LuCrC2 (space group Pnma) | a learned potential, Reuss's bound at 300 K, on a structure that the potential relaxed and DFT didn't | MLFF Reuss bound on the bulk modulus at T = 300 K 203.8 GPa
Al1 Ga1 Si2 Sr2 (space group Pmm2, no. 25) | GGA-PBEsol | ω_ln 8.0 meV | clean-limit London penetration depth 72 nm | intrinsic coherence length ξ_0 61 nm | relative width of the superconducting gap distribution on the Fermi surface 41 % | λ_ep⟨(ħω)²⟩ 186 meV²
Ba1 Cl6 Zn2 (space group P2, no. 3) | r²SCAN+rVV10 (remark: without LO-TO splitting) | highest-frequency Γ mode without LO–TO splitting 320 cm⁻¹
Be1 Ge2 N4 Zn1 (space group Pmn21, no. 31), element: Ge | r²SCAN+rVV10, harmonic | 1D u_rms(Ge) at 298 K (r2SCAN+rVV10) 0.052 Å
CaSn2N2 (space group P-3m1) | optB86b-vdW | E_f -0.49 eV atom⁻¹
Be1 Ga1 Ir2 (space group Fm-3m, no. 225) | PBE, from the Fermi surface | average plasma frequency ω_p 7.33 eV
Th3Si4 (space group Immm) | r²SCAN | electrical resistivity at 300 K 29.3 micro-ohm cm
O6 Pa1 Ra2 Sc1 (space group Fm-3m, no. 225) | r²SCAN+rVV10 | total magnetic moment per atom 0.00 μB per atom
Sb2O2(SO4) (space group P21212) | r²SCAN+D4 | atomic volume 15.1 Å³ per atom
Au1 Mg2 Na1 (space group Fm-3m, no. 225) | r²SCAN | atomic volume 19.4 Å³ per atom
Ga1 Zn8 (space group P-31m, no. 162) | r²SCAN | total magnetic moment per atom 0.00 μB per atom
Ag1 I1 Mn1 O6 (space group P312, no. 149) | r²SCAN+U | total magnetic moment per atom 0.33 μB per atom
CaCuO3 (space group Pm-3m) | r²SCAN | E_f -1.49 eV atom⁻¹
Ca1 Mg2 Pd1 (space group Cmcm, no. 63) | r²SCAN | width of the photon-energy range with indefinite permittivity 0.00 eV | C* 13 | CIE 1976 lightness (L*) 88 | colour coordinate a* -1 | CIE b* 13 | lowest plasma energy E_p over electric-field directions 4.64 eV
Ba1 Mg4 Si2 (space group Cmmm, no. 65) | r²SCAN+rVV10 | solar-weighted absorptance of a planar surface 44 % | Q_LSP (−ε′/ε″) at 1550 nm 0.12 | R(1550 nm) 54 % | visible light transmittance of a film 10 nm thick 16 % | reflectance difference between polarizations at 1550 nm 31 points | ratio of the two largest principal plasma energies (smaller/larger) 0.80
Au1 Cl2 Rb1 (space group I4/mcm, no. 140) | r²SCAN+rVV10 | E_f -1.32 eV atom⁻¹